| Formula | Space group | Functional | Remark | Mixing energy relative to Be2Sn2P3Sb and Be2Sn2P3Bi in the C2 structure [meV atom⁻¹] |
|---|---|---|---|---|
| Be4Sn4P6BiSb | P1 | LAK | doubtful: it includes the strain energy of another functional's geometry | 0.574 |